{"compound": "YZnSi", "space_group": "P6₃/mmc", "method": "DFT-r2SCAN", "stiffness coefficient c11 [GPa]": 205, "stiffness coefficient c12 [GPa]": 48.6, "stiffness coefficient c13 [GPa]": 53.9, "stiffness coefficient c33 [GPa]": 122, "stiffness coefficient c44 [GPa]": 71.3}
{"compound": "C₁₄H₉Cu₂N₅S₂", "space_group": "P2₁", "method": "r²SCAN+rVV10", "stiffness coefficient c44 [GPa]": 4.9, "stiffness coefficient c55 [GPa]": 5.3, "stiffness coefficient c66 [GPa]": 22.1, "stiffness coefficient c15 [GPa]": 3.8, "stiffness coefficient c25 [GPa]": 2.3, "stiffness coefficient c35 [GPa]": 5.7}
{"compound": "Ti₁₀GeSb₆", "space_group": "P-31m", "method": "DFT-r2SCAN", "stiffness coefficient c11 [GPa]": 227, "stiffness coefficient c12 [GPa]": 87.7, "stiffness coefficient c13 [GPa]": 58.9, "stiffness coefficient c33 [GPa]": 241, "stiffness coefficient c44 [GPa]": 54.8, "stiffness coefficient c15 [GPa]": 14.8}
{"compound": "TbTe₃", "space_group": "Cmcm", "method": "r²SCAN+rVV10", "stiffness coefficient c11 [GPa]": 106, "stiffness coefficient c12 [GPa]": 12.5, "stiffness coefficient c13 [GPa]": 70.7, "stiffness coefficient c22 [GPa]": 60.0, "stiffness coefficient c23 [GPa]": 11.8, "stiffness coefficient c33 [GPa]": 108}
{"compound": "K₂CaV₂O₇", "space_group": "P-1", "method": "DFT-r2SCAN", "stiffness coefficient c45 [GPa]": 0.9, "stiffness coefficient c46 [GPa]": -0.5, "stiffness coefficient c56 [GPa]": -5.2}
{"compound": "SrCa₂LaTe₄", "space_group": "P2/m", "method": "r²SCAN+rVV10", "stiffness coefficient c46 [GPa]": 14.6}
{"compound": "Mg₃Ni₆Si₂", "space_group": "Im-3m", "method": "DFT-r2SCAN", "stiffness coefficient c11 [GPa]": 181, "stiffness coefficient c12 [GPa]": 77.0, "stiffness coefficient c44 [GPa]": 95.7}
{"compound": "VO(SeO₃)", "space_group": "P2₁/c", "method": "r²SCAN+U", "stiffness coefficient c44 [GPa]": 93.6, "stiffness coefficient c55 [GPa]": 28.0, "stiffness coefficient c66 [GPa]": 19.6, "stiffness coefficient c15 [GPa]": -1.5, "stiffness coefficient c25 [GPa]": -15.5, "stiffness coefficient c35 [GPa]": -35.7}
{"compound": "MgHg₂Se₂S", "space_group": "Cmc2₁", "method": "r²SCAN+rVV10", "stiffness coefficient c11 [GPa]": 74.5, "stiffness coefficient c12 [GPa]": 47.9, "stiffness coefficient c13 [GPa]": 39.4, "stiffness coefficient c22 [GPa]": 74.4, "stiffness coefficient c23 [GPa]": 40.1, "stiffness coefficient c33 [GPa]": 88.1}
{"compound": "Fe2SeS", "space_group": "P4mm", "method": "r²SCAN+rVV10", "stiffness coefficient c11 [GPa]": 80.7, "stiffness coefficient c12 [GPa]": 36.1, "stiffness coefficient c13 [GPa]": 15.0, "stiffness coefficient c33 [GPa]": 28.9, "stiffness coefficient c44 [GPa]": 13.6, "stiffness coefficient c66 [GPa]": 49.9}
{"compound": "BaZnGa2Si", "space_group": "Imm2", "method": "DFT-r2SCAN", "stiffness coefficient c11 [GPa]": 102, "stiffness coefficient c12 [GPa]": 36.2, "stiffness coefficient c13 [GPa]": 38.7, "stiffness coefficient c22 [GPa]": 101, "stiffness coefficient c23 [GPa]": 39.8, "stiffness coefficient c33 [GPa]": 106}
{"compound": "HfTa₂NbC₄", "space_group": "P2/m", "method": "DFT-r2SCAN", "stiffness coefficient c44 [GPa]": 247, "stiffness coefficient c55 [GPa]": 246, "stiffness coefficient c66 [GPa]": 218, "stiffness coefficient c15 [GPa]": -38.9, "stiffness coefficient c25 [GPa]": 40.1, "stiffness coefficient c35 [GPa]": -1.0}